We ran DFT (r2SCAN) on an ordered alloy with Sc substituting for 1 of 8 In atoms in InP (indium phosphide) (space group F-43m, #216) (F-43m In7ScP8 cell, zero net charge, [111] tensile loading, transverse and shear stresses relaxed) and found that its smallest indium–phosphorus separation at maximum stress between atoms that were neighbours at zero strain is 2.56 Å, its maximum In–P bond length at peak stress (bonds as defined in the unstrained crystal) is 3.00 Å, its smallest scandium–phosphorus separation at maximum stress between atoms that were neighbours at zero strain is 2.59 Å and its maximum Sc–P bond length at peak stress (bonds as defined in the unstrained crystal) is 2.83 Å.